Within DFT-r2SCAN, an O atom (bonded to 1 In, 1 Ga and 2 Zn; 3.99 Å from the defect) at interstitial H (charge -1; as a hydroxyl; nearest metals Zn at 2.7 Å, In at 2.8 Å, Ga at 2.8 Å, In at 3.0 Å and Zn at 3.1 Å) in low-density amorphous InGaZnO4 (5.24 g/cm³) (remark: such values missed their lab check; a learned potential made the glass; metals trap two of the electrons, and in HSE06 such forms are almost never as stable as charge +1; includes a lasting rearrangement of the glass) is found to have a ¹⁷O C_Q of 1.41 MHz and a η_Q of 0.84.